Formula	Symmetry	Method	Density [g/cm³]	Mean distance to the nearest neighbour [Å]	Lattice constant a [Å]	Shortest distance from Ga to another atom [Å]	experiment
GaTe	F-43m	rev-vdW-DF2	4.611	2.847	6.575	2.847	GaTe (monoclinic, C2/m): density 5.44 g/cm³